We ran RPBE ΔSCF on r²SCAN+rVV10 geometries on a surface Cu atom (bonded to 9 Cu, and to Cl of the adsorbate; level with the adsorbate-free surface's top heavy atom; one of 6 alike) beside reacted SO2Cl2 (split into O2S (on Cu) and 2 × Cl (on Cu)) on clean Cu(111) surface (adsorption density 1.14 nm⁻²) (remark: its lab check passed, but had no case like this; other products may be lower) and found that its binding energy of the Cu 2p3/2 photoemission line (zero at the Fermi level, calibrated using one measured line) is 932.58 eV and its Cu 2p3/2 relative binding energy (substrate line set to zero) is -0.23 eV.